DFT results

Within r²SCAN, Mg3Zn5Te8 (space group Pmm2) (Pmm2 order with 58% unlike pairs) is found to have an energy relative to the Pmm2 ordering with 54% unlike pairs of -1.875 meV atom⁻¹.